Simulation summary

Q: What does r2SCAN give for a palladium-on-nickel substitution (site 1 of 4) in SnIn2Ni9 (P4/mmm) (1 of 36 replaced)?
A: The degree of spin polarisation around E_F is -45.37 %.

Task: estimate the r2SCAN result for a neutral N-on-P antisite (site 2 of 5) in Ga5AlNP5 (Pm) (24-atom cell).
Answer: calculated widest gap in the density of states around E_F 0.477 eV and calculated occupied-unoccupied gap 0.477 eV

Task: estimate the PET-OMat-S (machine-learned potential) result for a cobalt-on-platinum substitution in cubic Laves phase Pt2Pu (1 of 16 replaced).
Answer: ΔE_sub 1.0 eV

Q: What does HISS+SOC give for the (010) face of Ga4InNAs4 (Cm) (7.8-Å-thick slab)?
A: The ionization potential is 5.7 eV.

Task: estimate the HSE06 result for the (010) face of AlGa2B2As5 (Cm) (7.4-Å-thick slab).
Answer: mean nearest-neighbour distance 2.203 Å, distance between the top and bottom atomic planes of the slab 6.684 Å and closest atom–atom distance 2.029 Å

Task: estimate the HSE06+D3(BJ) result for V3TaTe8 (R-3m).
Answer: calculated E_g 0.0 eV

Q: What does GLLB-SC give for a sheet of Sn2PtS4Se2 (Cm) (1 layer)?
A: The calculated lowest direct bandgap is 2.234 eV.

Q: What does SOGGA give for a neutral rhodium vacancy defect in RhSi2 (Cmce) (48-atom supercell, Si-rich conditions) (remark: doubtful: it includes the strain energy of another functional's geometry)?
A: The ΔE_f is 1.2 eV.

Q: What does MS0 give for the (001) face of RuSeTe (P213) (6.2-Å-thick slab)?
A: The calculated E_g is 1.0 eV.

Q: What does r2SCAN+D3(BJ) give for a sheet of In4S2Se3Te (Pm) (1 layer) (remark: doubtful)?
A: The ionization potential is 6.1 eV.

Q: What does PBEsol give for the (100) face of Al2Sc2La (P4/mbm) (4.3-Å-thick slab)?
A: The electronic DOS in a window of about ±0.2 eV centered on the Fermi energy is 1.720 states/eV per atom.

Task: estimate the OFR2 result for a neutral oxygen vacancy defect (next to 4 Mg and 2 Mn) in MnCrMg6O8 (P4/mmm) (32 atoms per supercell).
Answer: electronic DOS in a window of about ±0.4 eV centered on the Fermi energy 0.140 states/eV per atom, degree of spin polarisation around E_F -26.46 %, M_tot per cell 16.99 Bohr magnetons and largest atomic spin magnetic moment 4.219 Bohr magnetons

Task: estimate the LDA result for the (100) face of AgKF3 (Pnma) (12.3-Å-thick slab).
Answer: electronic DOS in a window of about ±0.2 eV centered on the Fermi energy 0.237 states/eV per atom

Task: estimate the r2SCAN result for a chlorine-on-oxygen substitution (site 2 of 3) in Ir3Ba2O8 (C2/m) (1 of 16 replaced).
Answer: unit-cell parameter a 12.21 Å, b lattice parameter 6.546 Å, lattice constant c 5.461 Å, average nearest-neighbor distance at the 2-coordinate dopant site 2.358 Å and relative change in volume per atom 2.649 %

Task: estimate the r2SCAN result for a neutral Ti vacancy (next to 8 Al and 4 Ti) in Ti3AgAl4 (P2/m) (32-atom cell, from the pure elements).
Answer: ΔE_f 1.9 eV

Task: estimate the SCAN result for SnMgK2Te4 (I-42m) (remark: doubtful: it includes the strain energy of another functional's geometry).
Answer: formation energy -0.9 eV per atom

Task: estimate the HSE06 result for a 2D form of GeSb2Te4 (Pbam) (1 ML).
Answer: electron affinity 3.7 eV

Task: estimate the PBEsol result for Cu3Pt4Cr (C2/m) (remark: doubtful: the average over energy may be far from the value at the Fermi level itself, and can even change the other way).
Answer: degree of spin polarisation around E_F 27.65 %

Q: What does r2SCAN give for Cu2MnSiS4 (I-42m)?
A: The volume per atom is 18 Å3/atom.

Task: estimate the HSE12s result for a slab model of the (110) surface of CuAgYLa (~8 Å thick, outermost Ag replaced by Zn).
Answer: E_vac − E_F 3.2 eV

Task: estimate the PET-MAD-S 1.6 (machine-learned potential) result for AlGa3Zr3 (C2/m).
Answer: formation energy -0.7 eV per atom

Task: estimate the MACE-MPA-0 (machine-learned potential) result for Zn2AuPd6 (Fmmm).
Answer: bulk elastic modulus 145 GPa

Q: What does LDA give for the (100) face of Zn2Ni5As (I4/mmm) (5.4-Å-thick slab)?
A: The E_vac − E_F is 4.9 eV.

Task: estimate the PBEsol result for a sulfur-on-iodine substitution in MgRb2Cl2I2 (I4/mmm) (1 of 10 replaced).
Answer: M_tot per cell 1 Bohr magnetons and largest atomic spin magnetic moment 0.613 Bohr magnetons